{"compound": "Ni₇Co₂Mn₃", "space_group": "P2/m, monoclinic", "method": "r2SCAN meta-GGA", "average distance d_avg from Mn to the 12 nearest atoms [angstrom]": 2.523}